DFT results

We ran PET-MAD-S 1.6 (machine-learned potential) on BaCaNH (space group P63mc) and found that its average volume per atom is 19 Å^3/atom. We ran vdW-DF3-opt2 on CoZr₂Ge (space group P2₁/m) (ε_biax = +1% in the (010) plane) and found that its average volume per atom is 18 Å^3/atom.